Calculated properties

oxygen vacancy with incorporated nitrogen near the interface between amorphous Hf₀.₅Zr₀.₅O₂ and the amorphous SiO₂ beneath it (1.2 Å deep in a-Hf₀.₅Zr₀.₅O₂, measured from interface 1) was studied in r2SCAN meta-GGA (remark: one site in one model; a metastable level in HSE06; the same calculation in HSE06 missed its lab check), where its transition level above valence band of amorphous Hf0.5Zr0.5O2 (0/-1) equals 1.27 eV.